DFT results

Compound; Symmetry; Theory; Result
Fe₃Pt; Pm3̄n; phonons alone in PBEsol, with the spins held in order, at 300 K; "resistivity due to electron-phonon scattering at 300 K 6.35 μΩ·cm; mean free path of conduction electrons at 300 K limited by lattice vibrations alone 36.6 nm"
BaGeP₂; I4̄2d; HSE06+D3; "calculated minimum direct energy gap 1.14 eV; bandgap calculated with spin–orbit coupling (SOC) 1.07 eV; D_calc 4.63 g cm⁻³; energy above the lowest-energy combination of other phases 60 meV per atom"
PbSc₂Te₃Se; Pnma; r2SCAN meta-GGA; formation enthalpy -1.3 eV per atom
ordered In₀.₇₅Ga₀.₂₅Sb; I4̄2m; HSE06+D3; total magnetic moment per atom 0.0 μB/atom